{"formula": "CaBeSi2S6", "sg": "P1", "xc": "r2SCAN+rVV10", "shear modulus μ [GPa]": 17, "modulus of elasticity [GPa]": 43}
{"formula": "BaTeSe3", "sg": "Pnma", "xc": "r2SCAN+rVV10", "shear modulus μ [GPa]": 15, "modulus of elasticity [GPa]": 41}
{"formula": "Sr2FeScO5", "sg": "P2_1/c", "xc": "r2SCAN+U", "shear modulus μ [GPa]": 40, "modulus of elasticity [GPa]": 104}
{"formula": "PtGe2", "sg": "Pnnm", "xc": "r2SCAN meta-GGA", "shear modulus μ [GPa]": 59, "modulus of elasticity [GPa]": 154}
{"formula": "AlAsO4 (aluminum orthoarsenate)", "sg": "C222_1", "xc": "r2SCAN meta-GGA", "shear modulus μ [GPa]": 25, "modulus of elasticity [GPa]": 49}
{"formula": "Ruddlesden-Popper Sr3Fe2O6", "sg": "I4/mmm", "xc": "r2SCAN+U", "shear modulus μ [GPa]": 60, "modulus of elasticity [GPa]": 155}
{"formula": "Sc2Hf4Re9Al3", "sg": "R-3m", "xc": "r2SCAN meta-GGA", "shear modulus μ [GPa]": 93, "modulus of elasticity [GPa]": 245}
{"formula": "Gd2LuYSi2O10", "sg": "P-1", "xc": "r2SCAN meta-GGA", "shear modulus μ [GPa]": 63, "modulus of elasticity [GPa]": 165}